DFT results

CuRh2O4 (space group Fd-3m) by LDA → magnetic moment 0.1 μB/atom
(101̄0) hcp Ni surface (space group P6₃/mmc, #194), 6.4 Å thick layer by r2SCAN+rVV10 → magnetic moment 0.8 μB/atom
TiWCo4 (space group P-6m2) by LDA → magnetic moment 0.3 μB/atom
CrP, (001) film, approx. thickness 9 Å, As instead of the outermost P by PBE (remark: doubtful) → magnetic moment 0.4 μB/atom
(0 1 0) orthorhombic VO₂ surface (space group Pnma, #62), 5.8 Å thick layer by PBE → magnetic moment 0.3 μB/atom
(0 1 0) orthorhombic MnIrSi surface (space group Pnma, #62), 3.9 Å thick layer by PBE → magnetic moment 1.4 μB/atom
RhCo (space group P-6m2), (11-20) surface, 7.9 Å film by LDA → magnetic moment 1.2 μB/atom
MnNiAs2O6 (space group R3m) by WC → magnetic moment 0.5 μB/atom
MgFeClBr3, sheet by PBE → magnetic moment 0.7 μB/atom
(101̄0) rhombohedral PdNi surface (space group R3̄m, #166), 6.1 Å thick layer by PBEsol → magnetic moment 0.6 μB/atom
(112̄0) trigonal MnZnSe₂ surface (space group P3m1, #156), 6.1 Å thick layer by PBEsol → magnetic moment 1.2 μB/atom
tetragonal Li₂VCoP₂ (space group P4̄m2, #115) by r²SCAN → magnetic moment 0.4 μB/atom
orthorhombic V₂TaNbO₈ (space group Imm2, #44) by LAK → magnetic moment 0.3 μB/atom
tetragonal Sr₂HfRuO₆ (space group P4/mmm, #123) by LDA → magnetic moment 0.0 μB/atom
FeCoO2 (space group P4/mmm), (110) surface, 8.5 Å film by PBEsol (remark: not the ground state) → magnetic moment 1.7 μB/atom
(1 0 0) orthorhombic BaSrCuO₃ surface (space group Pmmn, #59), 7.4 Å thick layer by PBE (remark: doubtful) → magnetic moment 0.0 μB/atom